Simulation summary

Crystal; Functional; Closest C(ads)–Mo(surf) contact [Å]; Closest O(ads)–Mo(surf) contact [Å]; Carbon–carbon bond length in the adsorbate [Å]; Internal C-O bond length of the adsorbate [Å]
CCO/Mo(111); rev-vdW-DF2; 2.13; 2.01; 1.45; 1.35